- Y₅Si₃ (space group P6₃/mcm, hexagonal), Y-site La (8-fold site), 1 in every 20 substituted: WC (remark: doubtful: it includes the strain energy of another functional's geometry) substitution energy 0.7 eV
- In₃P₂As (space group P4̄m2, tetragonal), In-site Fe (site 2 of 3), 1 in every 24 substituted: DFT-r2SCAN substitution energy 1.4 eV
- Pt₃Co (space group I4/mmm, tetragonal), Co-site Zn, 1 in every 8 substituted: MACE-MPA-0 (machine-learned potential) substitution energy -0.9 eV
- W₇Ta (space group P4/mmm, tetragonal), Ta-site Nb, 1 in every 4 substituted: r2SCAN+rVV10 substitution energy 0.2 eV
- Ta3Sn (space group Pm-3n), Cu substituting for Sn, 1 in 8: PET-OMat-S (machine-learned potential) substitution energy 1.1 eV
- Hg₄Cd₂MgTe₇ (space group P1, triclinic), Hg-site In (site 2 of 4), 1 in every 8 substituted: revTPSS (remark: doubtful: it includes the strain energy of another functional's geometry) substitution energy 0.1 eV
- GaB₂P₂Sb (space group P3m1, trigonal), P-site As (next to 3 B and 1 Ga), 1 in every 8 substituted: DFT-HSE06 (remark: doubtful: it includes the strain energy of another functional's geometry) substitution energy 0.0 eV
- filled skutterudite Ru₄LaAs₁₂, As-site Sn, 1 in every 24 substituted: DFT-HSE06 substitution energy 1.3 eV
- Sr4Zn2AlSi5 (space group P-6m2), Ag substituting for Zn, 1 in 6: DFT (LDA) (remark: doubtful: it includes the strain energy of another functional's geometry) substitution energy 0.2 eV
- Pd (space group Fm3̄m, cubic), substitutional Zr dopant, 1 in every 27 substituted: DFT-PBEsol substitution energy -4.1 eV
- AlCuPt₂ (space group P4/mmm, tetragonal), Cu-site Cd, 1 in every 8 substituted: PET-OMAD-S (machine-learned potential) substitution energy 0.6 eV
- hexagonal CrSi₂, Si-site Mg, 1 in every 18 substituted: DFT-r2SCAN substitution energy 1.6 eV
- Bi₃Sr₅ (space group P6₃/mcm, hexagonal), Sr-site Ca (3-fold site), 1 in every 20 substituted: DFT-HSE06 substitution energy 0.2 eV
- PdSe₂ (space group Pa3̄, cubic), Pd-site Mg, 1 in every 8 substituted: DFT-PBEsol substitution energy -1.1 eV
- A15 IrTi₃ (space group Pm3̄n, cubic), Ir-site Re, 1 in every 8 substituted: optB88-vdW (remark: doubtful: it includes the strain energy of another functional's geometry) substitution energy 1.7 eV
- Rb2NbSeCl5 (space group I4mm), Mo substituting for Nb, 1 in 4: DFT-r2SCAN substitution energy 2.3 eV